{"formula": "Sc8C2N2Se3S", "sg": "C2/m", "case": "-4.5% biaxial (001) strain at constant perpendicular cell length", "xc": "r2SCAN", "mean NN distance [angstrom]": 2.344, "min. N–1NN distance [angstrom]": 2.250, "longest N–X distance (X = first-shell neighbor) [angstrom]": 2.277}